Task: estimate the DFT-LDA result for η2-AlCu (remark: doubtful: it includes the strain energy of another functional's geometry).
Answer: total energy with respect to the P-1 structure 0.60 meV per atom